DFT results

* Bi$_{2}$Sr$_{2}$O$_{7}$ (Imma), Ti$_{\mathrm{Bi}}$ (site 1 of 2), site fraction 1/8: r2SCAN meta-GGA total magnetic moment per cell 1 Bohr magnetons, largest on-site spin moment 0.738 Bohr magnetons
* SnMnAgSe$_{4}$ (Imma), neutral Sn$_{\mathrm{i}}$, calculated in a cell of 28 atoms: HISS total magnetic moment per cell 17.18 Bohr magnetons, largest on-site spin moment 4.373 Bohr magnetons
* Al$_{6}$In$_{2}$P$_{5}$As$_{3}$ (P3m1), neutral V$_{\mathrm{P}}$ (site 1 of 5), calculated in a cell of 48 atoms: r2SCAN meta-GGA (remark: doubtful) total magnetic moment per cell 1 Bohr magnetons
* hexagonal GeSb4Te7 (P-3m1), Re substituting for Sb (site 1 of 2), 1 in 12: DFT-LDA (remark: doubtful) total magnetic moment per cell 0.445 Bohr magnetons, largest on-site spin moment 0.168 Bohr magnetons
* GeSbF5 (P1), Sn substituting for Sb (site 2 of 2), 1 in 4: optPBE-vdW total magnetic moment per cell 0.999 Bohr magnetons, largest on-site spin moment 0.445 Bohr magnetons
* MnCuBr$_{6}$ (C2/m), Bi$_{\mathrm{Cu}}$, site fraction 1/4: HSE06 hybrid DFT total magnetic moment per cell 16 Bohr magnetons, largest on-site spin moment 3.832 Bohr magnetons
* CePd₂Ge₂ (I4/mmm), In(Ge) center, In doping level: 25%: DFT (PBEsol) total magnetic moment per cell 1.5 Bohr magnetons, largest on-site spin moment 0.704 Bohr magnetons, mean density of states in a window of roughly ±0.4 eV centred on E$_{F}$ 2.031 states/eV per atom, spin polarization near the Fermi level 49.94 %
* BiAg$_{5}$Ba$_{2}$S$_{6}$ (C2/m), As$_{\mathrm{S}}$ (next to 3 Ag, 2 Ba and 1 Bi), 8.33% As substitution: HSE06 hybrid DFT (remark: doubtful) total magnetic moment per cell 0.000 Bohr magnetons, largest on-site spin moment 0.000 Bohr magnetons
* SnIn$_{2}$SrO$_{6}$ (R3), Ga$_{\mathrm{Sn}}$, site fraction 1/4: PBEsol+D3(BJ) total magnetic moment per cell 0.999 Bohr magnetons, largest on-site spin moment 0.160 Bohr magnetons
* ScGaAl4N6 (P3m1), O substituting for N (site 2 of 6), 1 in 24: TPSS (remark: doubtful: the moment doesn't fit the electron count, so bands are partly filled on this k-mesh) total magnetic moment per cell 0.875 Bohr magnetons, largest on-site spin moment 0.148 Bohr magnetons
* LuLiC$_{2}$O$_{6}$ (R$\bar{3}$), Pb$_{\mathrm{Lu}}$, site fraction 1/4: TASK total magnetic moment per cell 0.997 Bohr magnetons, largest on-site spin moment 0.238 Bohr magnetons
* Ag3PtF7 (Cm), neutral Pt-on-Ag antisite (8-fold site), 33-atom cell: r2SCAN meta-GGA total magnetic moment per cell 1 Bohr magnetons, largest on-site spin moment 0.521 Bohr magnetons
* Li2HfTeO6 (R3), neutral Hf vacancy, 70-atom cell: PBEsol+SOC total magnetic moment per cell 3.998 Bohr magnetons, largest on-site spin moment 0.557 Bohr magnetons, maximum on-site orbital magnetic moment (absolute value) 0.008 Bohr magnetons
* B2 TiZn (Pm-3m), neutral Ti-on-Zn antisite, 32-atom cell: DFT-LDA (remark: doubtful: the moment doesn't fit the electron count, so bands are partly filled on this k-mesh) total magnetic moment per cell 0.515 Bohr magnetons, largest on-site spin moment 0.255 Bohr magnetons
* Al$_{4}$PAsSb$_{2}$ (R3m), neutral Sb$_{\mathrm{Al}}$ (next to 1 As and 3 P), calculated in a cell of 32 atoms: r2SCAN meta-GGA total magnetic moment per cell 0.074 Bohr magnetons, largest on-site spin moment 0.013 Bohr magnetons
* Co$_{3}$MnSe$_{4}$ (P$\bar{4}$3m), neutral Se$_{\mathrm{Co}}$, calculated in a cell of 32 atoms: HSE06 hybrid DFT (remark: doubtful) total magnetic moment per cell 7 Bohr magnetons, largest on-site spin moment 4.192 Bohr magnetons